KEuGeS4 (P21)
functional: B3LYP
lattice parameter a: 6.778 Å
b-axis lattice constant: 6.913 Å
c-axis length: 8.813 Å
β: 106.17 degrees

pyrite FeS2 (Pa-3)
functional: BLYP
static dielectric constant κ: 26
experiment: static permittivity 26.31 (infrared reflectivity oscillator fit)